Simulation summary

Crystal & Space group & Case & Functional & Result \\
\hline
Fe₅Si₃ & Im-3m & Mn substituting for Fe (Mn_Fe) (next to 8 Fe), 20% Mn & MS-B86bl & electronic density of states near the Fermi level (within about 0.4 eV) 0.339 states/eV per atom; spin polarization ratio near the Fermi energy 94.20 %; total spin moment per cell 3.001 μ_B; maximum site-projected spin moment 2.702 μ_B \\
PdNiSn₂ & P4mm & - & DFT (r2SCAN) & V/N 17.9 Å³ per atom \\